Computed values

bare (111) face of iridium, reaction C4H9S* → C4H9* + S* at a full inhibitor layer of butanethiol (bound by BuSH → C4H9S* + ½ H2; 5.7 per nm²), slab cell with a surface area of 1.59 nm² by r2SCAN+rVV10 => net Bader charge of the reacting Ir atom at the TS 0.07 e, net Bader charge of the reacting C atom at the TS -0.12 e, net Bader charge of the reacting S atom at the TS -0.25 e